Computed values

BaCe2AgS5 (space group I4/mcm) by r2SCAN → depth of the other spin channel's band edge below the valence band maximum 0.18 eV, E_CBM(opposite spin) − E_CBM 0.63 eV
Mg2CoF6 (space group R3) by r2SCAN+U → depth of the other spin channel's band edge below the valence band maximum 0.97 eV, E_CBM(opposite spin) − E_CBM 0.94 eV
LiGdP2S6 (space group P-1) by r2SCAN → depth of the other spin channel's band edge below the valence band maximum 0.04 eV, E_CBM(opposite spin) − E_CBM 0.17 eV
Cs2RbOsO4 (space group C2) by r2SCAN → depth of the other spin channel's band edge below the valence band maximum 1.47 eV, E_CBM(opposite spin) − E_CBM 0.25 eV